Computed values

LDA predicts that CdMgTe2 (Pmn21) (remark: doubtful: it includes the strain energy of another functional's geometry) has a formation energy of -0.6 eV/atom.

r2SCAN+D3(BJ)-ATM predicts that Cs2TlTaSe4 (I-42m) has a frequency of the lowest Γ-point optical mode (negative values denote imaginary frequencies) of 29.33 cm^-1, a relative permittivity ε_r (electronic contribution, averaged over directions) of 4.544, a mean long-wavelength refractive index of 2.132 and a linear birefringence (e-ray index minus o-ray index) of 0.359.

PBEsol gives CaBiSbTiO6 (R3) (remark: doubtful: the cell is unstable against strain in DFT) a c11 of 103.2 GPa, a c12 of 138.1 GPa, a c13 of 26.20 GPa, a c33 of 92.16 GPa and a c44 of 17.57 GPa.

PBEsol predicts that PbMnF6 (P-1) (on the lattice of MnSnF6) has a magnetization M of 0.0 μB per atom.

PBEsol predicts that CrTi5 (P-1) has a bulk elastic modulus of 124 GPa.

MACE-MPA-0 (machine-learned potential) predicts that Ta2NbVN4 (P4mm) (remark: not the ground state) has a c44 of 91.88 GPa, a Poisson's ratio (Hill) of 0.338, a longitudinal sound speed in the polycrystalline material of 6.371 km/s, a v_t (polycrystal) of 3.154 km/s and a Debye temperature derived from elastic moduli of 482.5 K.

r2SCAN gives Mg3Se2Te (Imm2) a theoretical density of 3.470 g cm⁻³, an average nearest-neighbour interatomic distance of 2.610 Å, an a of 4.329 Å, a cell length b of 12.99 Å, a unit-cell parameter c of 6.100 Å and an average of the 4 shortest interatomic distances from the Mg site of 2.652 Å.

r2SCAN predicts that PbCd4S3Te2 (R3m) has a computed minimum direct band gap of 0.673 eV.

r2SCAN gives AlGa3PAs3 (R3m) (+2.4% biaxial strain in the (11-20) plane, other dimensions held) a computed minimum direct band gap of 1.001 eV.

r2SCAN gives CuAu3 (Pm-3m) (-1% biaxial strain in the (110) plane) a frequency of the lowest Γ-point optical mode (negative values denote imaginary frequencies) of 76.27 cm^-1.

HSE06 predicts that V5In (Cmmm) has a computed bandgap of 0.0 eV.

BEEF-vdW predicts that ReMo2S5Te (Cm) has a density of states N(E) averaged over approximately E_F ± 0.4 eV of 0.546 states/eV per atom.

r2SCAN+D4+SOC predicts that Ga5Al2As4Sb3 (R3m) has a formation energy of -0.3 eV/atom.

PBEsol predicts that In2Cu2Co2TiZr (P-4m2) (-1.6% biaxial strain in the (110) plane) has a density of states N(E) averaged over approximately E_F ± 0.2 eV of 0.918 states/eV per atom, a strain energy of 3.857 meV/atom and a direction-averaged in-plane stress σ_ip (positive for tension) of -2.462 GPa.

PBEsol predicts that ZnLiFrTeSe (C2221) has a bulk elastic modulus of 25 GPa.

PET-MAD-S 1.6 (machine-learned potential) predicts that HgCdSTe (Pmm2) (+1.6% biaxial strain in the (001) plane) has an average volume per atom of 30 Å³/atom.